Computed values

Mn2SeTe, sheet / HSE06 / highest spin moment of any atom 2.885 Bohr magnetons